Within r2SCAN-D4//ωB97X-D3(BJ), the gas-phase ion-pair formation e⁻ + YH(tBu)2 → YH(tBu)⁺ + tBu⁻ + e⁻ (remark: not checked against measurements) is found to have a thermochemical threshold Eth(0 K) of 7.88 eV. Within B2GP-PLYP-D3(BJ)//ωB97X-D3(BJ), the gas-phase dissociative ionization e⁻ + ScEt2(OH) → ScEt2 + OH⁺ + 2 e⁻ (remark: not checked against measurements) is found to have a thermochemical threshold Eth(0 K) of 18.66 eV. the gas-phase dissociative ionization e⁻ + GaPhCl2 → GaPhCl⁺ + Cl + 2 e⁻ was studied in CCSD(T)//ωB97X-D3(BJ) (remark: not checked against measurements), where its thermochemical threshold Eth(0 K) equals 11.27 eV. Within r2SCAN-D4//ωB97X-D3(BJ), the gas-phase dissociative ionization e⁻ + BCl2(hmds) → BCl(hmds) + Cl⁺ + 2 e⁻ (hmds: bis(trimethylsilyl)amido) (remark: not checked against measurements) is found to have a thermochemical threshold Eth(0 K) of 17.81 eV. the gas-phase dissociative ionization e⁻ + MgH(NiPr2) → Mg(NiPr2)⁺ (rearranged) + H + 2 e⁻ was studied in ωB97M-V//ωB97X-D3(BJ) (remark: not checked against measurements), where its thermochemical threshold Eth(0 K) equals 9.49 eV. Within CCSD(T)//ωB97X-D3(BJ), the EI fragmentation Fe(CO)₃(N₂) + e⁻ → [N₂]⁺ + Fe(CO)₃ + 2e⁻ (gas phase) (remark: not checked against measurements; some of this molecule's thresholds have a large triples correction; spin-contaminated) is found to have a thermochemical threshold Eth(0 K) of 16.35 eV. Within PBE0-D3(BJ)//ωB97X-D3(BJ), the gas-phase dissociative electron attachment e⁻ + TaCl4(hfac) → TaCl3(hfac) + Cl⁻ (hfac: hexafluoroacetylacetonato) (remark: not checked against measurements) is found to have a thermochemical threshold Eth(0 K) of -0.34 eV. Within B2GP-PLYP-D3(BJ)//ωB97X-D3(BJ), the gas-phase ion-pair formation e⁻ + BMe2(CH2SiMe3) → BMe(CH2SiMe3)⁺ + CH3⁻ + e⁻ (remark: not checked against measurements) is found to have a thermochemical threshold Eth(0 K) of 9.77 eV. the gas-phase ion-pair formation e⁻ + YCl2(OtBu) → YCl(OtBu)⁺ + Cl⁻ + e⁻ was studied in CCSD(T)//ωB97X-D3(BJ) (remark: not checked against measurements), where its thermochemical threshold Eth(0 K) equals 7.68 eV. the gas-phase dissociative ionization e⁻ + Pt(vtms)(CO)2 → Pt(CO)2⁺ + SiMe3(vinyl) + 2 e⁻ (vtms: vinyltrimethylsilane) was studied in PBE0-D3(BJ)//ωB97X-D3(BJ) (remark: not checked against measurements), where its thermochemical threshold Eth(0 K) equals 10.40 eV. the fragmentation of an isolated SbCl₂(NiPr₂) molecule into SbCl₂⁻ and NiPr₂ upon electron attachment was studied in ωB97M-V//ωB97X-D3(BJ) (remark: not checked against measurements; a ground state's spin is unsure), where its thermochemical threshold Eth(0 K) equals 0.51 eV. Within B2GP-PLYP-D3(BJ)//ωB97X-D3(BJ), the gas-phase DEA pathway from La(NCO)₃ to the fragment anion NCO⁻ and its neutral counterpart La(NCO)₂ (remark: not checked against measurements) is found to have a thermochemical threshold Eth(0 K) of 1.72 eV. Within ωB97M-V//ωB97X-D3(BJ), the gas-phase dissociative electron attachment e⁻ + TeMe(NEt2) → Te(NEt2)⁻ + CH3 (remark: not checked against measurements) is found to have a thermochemical threshold Eth(0 K) of 0.41 eV. Within ωB97M-V//ωB97X-D3(BJ), the gas-phase dissociative ionization e⁻ + GaH2(NMe2) → GaH2 + NMe2⁺ (rearranged) + 2 e⁻ (remark: not checked against measurements) is found to have a thermochemical threshold Eth(0 K) of 9.16 eV. the gas-phase dissociative electron attachment e⁻ + Nb(O)H(OiPr)2 → NbH(OiPr)2 + O⁻ was studied in B2GP-PLYP-D3(BJ)//ωB97X-D3(BJ) (remark: not checked against measurements), where its thermochemical threshold Eth(0 K) equals 6.47 eV. Within B2GP-PLYP-D3(BJ)//ωB97X-D3(BJ), the gas-phase ion-pair formation e⁻ + SiF2(SMe) → SiF2⁻ + SMe⁺ (rearranged) + e⁻ (remark: not checked against measurements) is found to have a thermochemical threshold Eth(0 K) of 9.29 eV. Within CCSD(T)//ωB97X-D3(BJ), the gas-phase dissociative ionization e⁻ + Mn(MeCp)(CO) → Mn(MeCp)⁺ + CO + 2 e⁻ (remark: not checked against measurements; spin-contaminated) is found to have a thermochemical threshold Eth(0 K) of 7.19 eV. the gas-phase ion-pair formation e⁻ + TiCl3(hfac) → TiCl3⁺ + hfac⁻ + e⁻ (hfac: hexafluoroacetylacetonato) was studied in B2GP-PLYP-D3(BJ)//ωB97X-D3(BJ) (remark: not checked against measurements), where its thermochemical threshold Eth(0 K) equals 8.72 eV. Within PBE0-D3(BJ)//ωB97X-D3(BJ), the gas-phase dissociative ionization e⁻ + LaCp2(SiH3) → LaCp(SiH3) + Cp⁺ + 2 e⁻ (remark: not checked against measurements) is found to have a thermochemical threshold Eth(0 K) of 12.56 eV. Within CCSD(T)//ωB97X-D3(BJ), the gas-phase dissociative ionization e⁻ + GaCl3(SMe2) → GaCl2(SMe2)⁺ + Cl + 2 e⁻ (remark: not checked against measurements) is found to have a thermochemical threshold Eth(0 K) of 10.89 eV. the gas-phase ion-pair formation e⁻ + YCl2(NMe2) → YCl2⁻ + NMe2⁺ (rearranged) + e⁻ was studied in r2SCAN-D4//ωB97X-D3(BJ) (remark: not checked against measurements), where its thermochemical threshold Eth(0 K) equals 8.41 eV. Within B2GP-PLYP-D3(BJ)//ωB97X-D3(BJ), the gas-phase ion-pair formation e⁻ + YH(NMe2)2 → Y(NMe2)2⁺ + H⁻ + e⁻ (remark: not checked against measurements) is found to have a thermochemical threshold Eth(0 K) of 7.62 eV. the gas-phase dissociative ionization e⁻ + MnCp(CO)2(CNMe) → MnCp(CO)2 + CNMe⁺ + 2 e⁻ (CNMe: methyl isocyanide) was studied in B2GP-PLYP-D3(BJ)//ωB97X-D3(BJ) (remark: this method's mean absolute error is over its lab check's limit; the double hybrid and the other functionals disagree; a ground state's spin is unsure; spin-contaminated), where its thermochemical threshold Eth(0 K) equals 14.49 eV. the gas-phase ion-pair formation e⁻ + Co(acac)(C4H6) → Co(acac)⁻ + 1,3-C4H6⁺ + e⁻ (acac: acetylacetonato, ligand: butadiene) was studied in r2SCAN-D4//ωB97X-D3(BJ) (remark: not checked against measurements), where its thermochemical threshold Eth(0 K) equals 10.45 eV. Within B2GP-PLYP-D3(BJ)//ωB97X-D3(BJ), the gas-phase dissociative electron attachment e⁻ + ScCl2(OtBu) → ScCl2⁻ + OtBu (remark: not checked against measurements) is found to have a thermochemical threshold Eth(0 K) of 3.85 eV. Within PBE0-D3(BJ)//ωB97X-D3(BJ), the gas-phase dissociative electron attachment e⁻ + Zr(SiMe3)(OMe)3 → Zr(SiMe3)(OMe)2⁻ + OCH3 (remark: not checked against measurements; a ground state's spin is unsure) is found to have a thermochemical threshold Eth(0 K) of 4.47 eV. Within ωB97M-V//ωB97X-D3(BJ), the gas-phase dissociative electron attachment e⁻ + YCp2(SH) → YCp(SH)⁻ + Cp (remark: not checked against measurements) is found to have a thermochemical threshold Eth(0 K) of 3.87 eV. Within CCSD(T)//ωB97X-D3(BJ), the gas-phase dissociative electron attachment e⁻ + SbCl3(PMe3) → SbCl2(PMe3)⁻ + Cl (remark: not checked against measurements) is found to have a thermochemical threshold Eth(0 K) of 1.18 eV. Within CCSD(T)//ωB97X-D3(BJ), the gas-phase reaction e + Ta(SiH₃)F₄ → Ta(SiH₃)F₃ + F⁺ + 2e (remark: not checked against measurements) is found to have a thermochemical threshold Eth(0 K) of 23.34 eV. Within ωB97M-V//ωB97X-D3(BJ), the gas-phase dissociative ionization e⁻ + P(NH2)(OtBu)2 → P(NH2)(OtBu) + OtBu⁺ (rearranged) + 2 e⁻ (remark: not checked against measurements) is found to have a thermochemical threshold Eth(0 K) of 9.74 eV. Within r2SCAN-D4//ωB97X-D3(BJ), the gas-phase dissociative ionization e⁻ + NbCl4(OtBu) → NbCl4⁺ + OtBu + 2 e⁻ (remark: not checked against measurements) is found to have a thermochemical threshold Eth(0 K) of 11.05 eV. Within r2SCAN-D4//ωB97X-D3(BJ), the gas-phase DEA pathway from PH₂(NiPr₂) to the fragment anion NiPr₂⁻ and its neutral counterpart PH₂ (remark: not checked against measurements) is found to have a thermochemical threshold Eth(0 K) of 1.73 eV.